Simulation summary

W2MoReS8 (space group No. 6) by PBE+D3(BJ) => ΔHf -0.8 eV per atom
tungsten sulfoselenide (WSeS) (space group No. 8) by GFN1-xTB (tight binding) => cell volume per atom 18 Å³/atom
WTiC2 (space group No. 166), neutral Ti vacancy (V_{Ti}), supercell size: 28 atoms, reference: pure elements by LAK (remark: doubtful: it includes the strain energy of another functional's geometry) => formation energy 4.3 eV
MnPtSb (space group No. 216), neutral Pt vacancy (V_{Pt}), supercell size: 24 atoms, reference: pure elements by optB88-vdW (remark: doubtful: it includes the strain energy of another functional's geometry) => formation energy 1.8 eV
Al4Sb3Bi (space group Pmm2) by r2SCAN meta-GGA => Γ-point frequency of the computational cell's topmost phonon branch 337.8 cm^-1
NbTaCo6 (space group P4/mmm) by DFT (PBE) => cell volume per atom 12 Å³/atom
hafnium ditelluride (HfTe2), neutral Hf vacancy (V_{Hf}) in a sheet, 36-site supercell, μ_Te at the Te-rich limit by DFT-LDA (remark: doubtful: it includes the strain energy of another functional's geometry) => formation energy 2.3 eV
AlBN2 (space group P3m1), (11-20) surface, 7.1 Å film by HSE06 hybrid DFT => calculated Eg 3.6 eV
TiWC (space group P3m1), (11-20) surface, 7.5 Å film by DFT (PBE) => density of states within about 0.2 eV of the Fermi energy 0.815 states/eV per atom
silicon dioxide (SiO2) (space group No. 1), B dopant on a Si site (B_{Si}) (site 3 of 4), 1 of 16 replaced by DFT (PBE) => lattice parameter a 4.893 Å, unit-cell edge length b 7.073 Å, c-axis lattice parameter 7.176 Å, average distance from the impurity site to the 4 nearest atoms 1.473 Å, change in cell volume per atom -2.461 %
GeSi2O6 (space group No. 5), neutral Si-on-Ge antisite defect (Si_{Ge}), 36-atom supercell by DFT (PBEsol) => average outward movement of the atoms coordinating the defect site -0.118 Å, largest displacement of a host atom 0.142 Å
TaNb3N4 (space group Imm2) by DFT (PBEsol) => cell volume per atom 10 Å³/atom
ZnTiMoO6(010) (space group No. 8), slab thickness = 3.7 Å by DFT-LDA => surface energy 0.7 J m-2
ordered Mo0.5W0.5N (space group No. 187) by DFT (PBEsol) => density of states within about 0.4 eV of the Fermi energy 0.542 states/eV per atom
β-cobalt, neutral Co interstitial (Co_{i}), supercell size: 27 atoms, reference: pure elements by SevenNet-0 (machine-learned potential) => formation energy 4.5 eV
lithium iron(II) chloride (Li2FeCl4) (space group No. 65), neutral Li vacancy (V_{Li}), supercell size: 28 atoms, reference: pure elements by DFT (PBE) (remark: doubtful: it includes the strain energy of another functional's geometry) => formation energy 2.1 eV